Computed values

## pristine TiN(100) against an amorphous SiO₂ surface carrying 4.1 OH groups per nm², initial uptake of W(CO)6 after the inhibitor butanethiol (100 Pa; a layer with a one-molecule gap in each cell wherever it stays), precursor at 10 Pa
transition-state theory on optB88-vdW//r2SCAN+rVV10 (no better than guessing on published processes) results
remark: r2SCAN+rVV10 missed its lab check on sticking probabilities; first steps on ideal surfaces, not a film's selectivity; one patch of a glass that a learned potential made; the slab has a lower form; this approach missed its lab check on selectivity; uptake on TiN(100) may be too high
log10 of the uptake rate on TiN(100) over that on SiO₂ at 150 °C: -23.9
log10 of the uptake rate on TiN(100) over that on SiO₂ at 250 °C: -20.4